First-principles data

Nb8W2Mo (C2/m) / MS0 / electronic density of states near the Fermi level (within about 0.4 eV) 0.976 states/eV per atom
Ru2CoCu (P-6m2) / PBEsol (remark: doubtful) / net spin moment 0.2 μ_B/atom
stannite Cu2CdSiTe4, (100) surface, 15.2 Å film / rVV10 (remark: doubtful: it includes the strain energy of another functional's geometry) / specific surface energy 0.8 J/m²
ScHf5C6, (010) thin film, about 10 Å thick ({110} on the underlying cubic axes), with Zr for the outermost Hf / HSE06 / electronic density of states near the Fermi level (within about 0.2 eV) 0.234 states/eV per atom
W3MoMn8 (P3m1), neutral W-on-Mn antisite (site 1 of 4), 36-atom cell, from the pure elements / PBEsol / E_form 1.3 eV
Mg3ZnAl (C2/m), (110) surface, 12.5 Å film / r2SCAN+D3(BJ) / work function Φ 3.7 eV
ScSCl (Pmmn) / r2SCAN+D3(BJ) / a 3.676 Å / b-axis length 5.094 Å / lattice parameter c 7.333 Å
Mn6Ga5Al (Cmmm), (010) surface, 17.1 Å film / PBEsol (remark: doubtful) / near-EF spin polarization -11.59 %